[HSE06 with spin-orbit coupling where it matters, at 300 K] AgIn2SbTe2 (I-4m2): hole density-of-states effective mass (HSE06) = 0.31 m_e